tetragonal F2Zn, shear strain of +0.75% between the [001] and [100] directions by PBE => calculated band gap 3.51 eV; vs measured: unstrained F2Zn (P42/mnm): band gap 7.0 eV